Calculated properties

formula, space group, functional, result
CoTi3Te, P2_1/m, r2SCAN, N(E_F) with SOC 0.62 per eV per atom
PaTl2NaSe4, P2/m, r2SCAN+SOC, valence-band spin-splitting energy 0.00 meV; valence-band spin-splitting coefficient α 0.00 eV Å; CB spin splitting 0.00 meV; conduction-band spin-splitting constant α 0.00 eV Å
Sn2GaCa2, C2/m, r2SCAN, shear modulus μ 16.4 GPa; elastic modulus 43.8 GPa; Poisson ratio 0.33; D_calc 4.76 g/cm^3; modulus of hydrostatic compression 43.7 GPa; elastic anisotropy (universal index) 3.6
RhRbF6, R-3, r2SCAN, atomic volume 16 A^3/atom
alpha-WNbLiO6, -, r2SCAN, effective hole mass parallel to the ab plane 2.1 mₑ; c-axis hole effective mass 12 mₑ
Mg2Ag5In2, Amm2, r2SCAN, ⟨V_Bader⟩(Mg) 6.7 Å³; ⟨V_Bader⟩(Ag) 22.1 Å³; ⟨V_Bader⟩(In) 22.5 Å³
TaBa5N4F2, Amm2, r2SCAN, C11 101 GPa; C12 48.7 GPa; C13 39.4 GPa; C22 78.6 GPa; C23 36.9 GPa; C33 118 GPa
IrMo3Ta4, Pmmm, r2SCAN, closest Ta–Mo contact distance 2.73 Å; closest Ta–Ir contact distance 2.78 Å
C9H11ClN4, P-1, r2SCAN+rVV10 shifted to the HSE06 gap, lowest photon energy with direct absorption coefficient α_dir ≥ 1 μm⁻¹ 4.00 eV; calculated offset of the absorption onset above the band gap 0.01 eV; lowest photon energy with direct absorption coefficient α_dir ≥ 10 μm⁻¹ 4.36 eV; coefficient of direct absorption for 589 nm light 0.00 per μm; maximum theoretical PV efficiency for a 0.5-micrometer-thick absorber (direct absorption only) 0.0 %
CoCuCa2N2, Pmmm, HSE06, calculated smallest valence-to-conduction band separation at the same k-point 1.26 eV
Ir3Ti3Ge2Si, P-62m, r2SCAN, shear modulus μ 103 GPa; elastic modulus 268 GPa; Poisson ratio 0.30; D_calc 11.1 g/cm^3; modulus of hydrostatic compression 219 GPa; elastic anisotropy (universal index) 0.04
Ga15In2Mg2, R-3m, r2SCAN, plasma frequency 5.73 eV; RMS Fermi velocity 8.26 ×10⁵ m/s; interconnect figure of merit ρλ 13.2 ×10⁻¹⁶ Ω m²; minimum plasma frequency 5.49 eV; highest plasma frequency ω_p in any direction 6.19 eV; electrical resistivity times electron mean free path (ρ·λ) for transport along the best axis 11.8 ×10⁻¹⁶ Ω m²
SnAuTi2, P4/mmm, r2SCAN, maximum ρλ over the transport axes 95.5 ×10⁻¹⁶ Ω m²
Zn2Cu2MgSr, P-3m1, r2SCAN, volume-normalised absorption cross-section of a small spherical particle in water over 400–700 nm 22 μm²/μm³; volume-normalised absorption cross-section of a small spherical particle in water over 700–1350 nm 2.4 μm²/μm³
Al8Pd3Ca3, C2/m, r2SCAN, Ca 3d partial density of states at the Fermi level per eV per Ca atom 0.25; Pd 4d partial density of states at the Fermi level per eV per Pd atom 0.11; Al 3p partial density of states at the Fermi level per eV per Al atom 0.24
Cr2Tl2AsS6, C2/m, r2SCAN, mean net atomic charge of Tl from Bader analysis 0.64 e; mean net atomic charge of Cr from Bader analysis 1.41 e; mean net atomic charge of As from Bader analysis 1.02 e; mean net atomic charge of S from Bader analysis -0.86 e